Computed values

With r2SCAN+rVV10, we obtain for the reaction Ta-O-H* + SiCl4 → Ta-O-SiCl3* + HCl (next cycle's ligand exchange; following O-H* + TaCl5 → O-TaCl4* + HCl and then O-TaCl4* + H2O → O-TaCl3(OH)* + HCl and then O-TaCl3(OH)* + H2O → O-TaCl2(OH)2* + HCl and then O-TaCl2(OH)2* + H2O → O-TaCl(OH)3* + HCl and then O-TaCl(OH)3* + H2O → O-Ta(OH)4* + HCl; the grafted Ta is bonded to one O and one OH of the surface) on (101) face of α-cristobalite (SiO2) bearing 4.9 single silanols (≡Si–OH) per square nanometre (cell area 1.63 nm²) an E_HOMO − E_vac of the slab before the reaction step of -7.53 eV, a slab LUMO energy relative to vacuum before the reaction step of -1.79 eV, a highest occupied level of the slab relative to the vacuum level after the reaction and removal of any gaseous product of -8.04 eV and a lowest unoccupied orbital energy of the slab on the vacuum scale after the step, once any gaseous product has left of -2.56 eV.